First-principles data

reaction Ru(dmbd)(CO)3* → Ru(dmbd)(CO)2* + CO* on Ru(0001) precovered with 10.1 H per nm², 1.59 nm² cell, dmbd: 2,3-dimethylbutadiene | RPBE//rev-vdW-DF2 (remark: the search may have missed a lower arrangement of the layer; the top lies below the separated reactants or products) | forward barrier E$_a$,fwd, referenced to the adsorbed reactant: -0.16 eV | E$_{TS}$ − E(gas-phase reactant): -0.43 eV | ΔE$_{TS}$ relative to the clean surface (gas-phase reference for both): 0.52 eV
indium nitride (space group P6$_3$mc, hexagonal), substitutional Ca solute on the In site at the (0001) growth fault (I1), charge -1 | PBEsol on r2SCAN geometries (remark: not checked against measurements) | dopant segregation energy at the site closest to the fault plane, taken from the side of the polar fault with the lower dopant energy, negative values meaning segregation is favored: 0.077 eV | minimum segregation energy over sites near the planar fault, for the side of the polar fault on which the defect has the lower energy, negative if bound to the fault: 0.003 eV
gas-phase abstraction reaction of RhCl3 with SiCl3 to give RhCl2 and SiCl4 | PW6B95-D3(BJ)//ωB97X-D3(BJ) (remark: the same calculation in ωB97M-V missed its lab check on transition metals' reaction enthalpies; a ground state's spin is unsure) | H(products) − H(reactants) at 298 K: -252.5 kJ mol⁻¹
cyclo[CH$_2$CH$_2$CH$_2$CH$_2$CH$_2$CH]* on Si-terminated hexagonal MoSi$_2$(10$\bar{1}$1) | rev-vdW-DF2 (remark: this method missed its lab check) | formation energy referenced to gas-phase CH$_4$ and H$_2$: 3.51 eV
atomic nitrogen adsorbate on unpassivated RuO$_2$(110), coverage 0.85 per nm² | r2SCAN+rVV10 (remark: the slab's magnetism is unchecked; the slab's magnetism is probably much exaggerated; at best metastable, as a reacted form is lower in r2SCAN+rVV10) | surface deformation energy: 1.28 eV | interaction energy of the deformed adsorbate and surface: -4.97 eV | non-local dispersion part of the adsorption energy: -0.09 eV | ΔE$_{ZPE}$ on adsorption: 0.09 eV | highest-frequency harmonic mode of the adsorbate: 1050 cm-1
the aqueous cleavage of the Si-Si bond of SiHF2-SiH3 (a cluster model of silicon) by OH⁻, 3 further explicit waters, etchant at 1 mol/L, associative path | ωB97M-V/SMD//B3LYP-D4 (remark: this method missed its lab check) | gas-phase electronic contribution to the activation free energy at 25 °C: 44.9 kJ mol⁻¹ | continuum solvation correction ΔΔG_solv to the free-energy barrier at 25 °C: 10.5 kJ mol⁻¹ | ZPE contribution to ΔG‡ at 25 °C: -7.7 kJ mol⁻¹ | thermal contribution to the activation enthalpy (excluding zero-point energy) at 25 °C: -0.4 kJ mol⁻¹ | contribution of the entropy of activation to ΔG‡ at 25 °C (−TΔS‡): -0.9 kJ mol⁻¹
C dangling bond (backed by three Si) near the interface of nitrided SiO2 on 4H-SiC(11-20), 0.8 Å into the 4H-SiC from interface 1 | HSE06 hybrid DFT (remark: one site in one model) | net magnetic moment (spin only) in charge state +1: 0.00 μB | C–Si bond length, the shortest bond of the C atom, in charge state +1: 1.847 Å | IAO charge of the C atom, charge state +1: -0.64 e
adsorbed H atom on the bare (111) surface of nickel, coverage 1.20 per nm² | RPBE (remark: the same calculation in r2SCAN+rVV10 missed its lab check) | adsorption energy (negative if bound): -2.68 eV | E(adsorbate/surface) − E(surface) − ½E(H$_2$): -0.40 eV
gaseous NbOCl2⁻, triplet, anion of: dichlorooxoniobium | ωB97X-D3(BJ) (remark: a ground state's spin is unsure) | Nb–O distance: 1.713 Å | Nb–Cl distance (center to ligand): 2.429 Å | θ(Cl–Nb–Cl): 120 ° | θ(Cl–Nb–O): 120 °
dysprosium oxide (space group Ia$\bar{3}$, cubic), point defect $\mathrm{B_{O}}$, with chemical potentials relative to the elements of 0 eV for B and 0 eV for O | r2SCAN with HSE06 band edges (remark: an unsure finite-size correction; the guest's 4f shell is frozen; not checked against measurements) | energy of formation for net charge +5 with the electron chemical potential at the VBM: -7.52 eV | energy of formation for net charge +4 with the electron chemical potential at the VBM: -5.06 eV
substitutional Sc on the Al site with a paired N vacancy at the 180° domain boundary on the (21$\bar{3}$0) plane in wurtzite AlN, an IDB* with a kink every 2½ cells, whose step moves those kinks, charge +1, defect at (0.333, 0.667, 0) and (0.333, 0.667, 0.5) of the non-polar parent's cell, one defect per 82 Å² of wall | HSE06 on r2SCAN+rVV10 geometries (remark: not checked against measurements; uncorrected for its images' field, which can attract the wall) | ΔE‡ of the domain-wall step through the defect, easier direction: 0.596 eV | barrier to the wall stepping through the defect in the less favorable direction: 0.616 eV | ΔE$_{barrier}$ for the DW to pass the defect, overall, easier direction: 1.255 eV | highest overall energy barrier for domain-wall motion past the defect in the harder direction: 1.577 eV
CH$_3$CC adsorbed on the (110) facet of Al$_3$Ta with Al as the terminating layer | RPBE//rev-vdW-DF2 (remark: the same calculation in rev-vdW-DF2 missed its lab check) | formation energy referenced to gas-phase CH$_4$ and H$_2$: 4.48 eV